Crystal  Symmetry  Theory  Result  experimental value
Pd$_3$Ga$_4$  R$\bar{3}$m  DFT (r2SCAN)  mass density 9.01 g cm⁻³; formation energy ΔE$_{cp}$ relative to the most competing phases 53 meV/atom; E$_{coh}$ per atom 3.89 eV/atom; density of states at the Fermi level 0.38 per eV per atom  -
vacancy-ordered double perovskite cesium hexabromotellurate  -  rev-vdW-DF2  mass density 4.48 g cm⁻³; formation energy ΔE$_{cp}$ relative to the most competing phases -116 meV/atom  -
Er3Ni2Bi3  Imm2  DFT (PBEsol)  mass density 11.01 g cm⁻³; density of states at the Fermi level 0.15 per eV per atom  -
Li$_2$TiTeO$_6$  R$\bar{3}$  DFT (r2SCAN)  mass density 4.42 g cm⁻³; E$_{coh}$ per atom 4.88 eV/atom  -
Mo$_5$As$_4$  I4/m  DFT (r2SCAN)  mass density 8.49 g cm⁻³; E$_{coh}$ per atom 4.72 eV/atom; density of states at the Fermi level 0.408 per eV per atom  -
MoPt2-type WPt$_2$  -  DFT (r2SCAN)  mass density 20.95 g cm⁻³; formation energy ΔE$_{cp}$ relative to the most competing phases -75 meV/atom; E$_{coh}$ per atom 6.79 eV/atom; density of states at the Fermi level 0.55 per eV per atom  -
RbLiSc$_2$O$_4$  R3m  DFT (r2SCAN)  mass density 3.99 g cm⁻³; formation energy ΔE$_{cp}$ relative to the most competing phases 49 meV/atom; E$_{coh}$ per atom 5.76 eV/atom  -
Pd$_2$Sb  P$\bar{6}$2m  DFT (r2SCAN)  mass density 10.68 g cm⁻³; formation energy ΔE$_{cp}$ relative to the most competing phases 39 meV/atom; E$_{coh}$ per atom 3.99 eV/atom; density of states at the Fermi level 0.57 per eV per atom  Pd2Sb (naldrettite, Cmc21): density 10.694 g/cm³ (calculated from X-ray cell)
Rh$_2$FeIn  Fm$\bar{3}$m  DFT (r2SCAN)  mass density 10.46 g cm⁻³; E$_{coh}$ per atom 4.84 eV/atom; density of states at the Fermi level 1.016 per eV per atom  -
CsAlSe$_2$  C2/c  DFT (r2SCAN)  mass density 3.79 g cm⁻³; formation energy ΔE$_{cp}$ relative to the most competing phases -109 meV/atom; E$_{coh}$ per atom 3.73 eV/atom  -
CaZrN$_2$  R$\bar{3}$m  DFT (r2SCAN)  mass density 4.98 g cm⁻³; E$_{coh}$ per atom 6.10 eV/atom  -
Ac2AsTe  R-3m  DFT (r2SCAN)  mass density 7.68 g cm⁻³; formation energy ΔE$_{cp}$ relative to the most competing phases -26 meV/atom; E$_{coh}$ per atom 4.89 eV/atom; density of states at the Fermi level 0.42 per eV per atom  -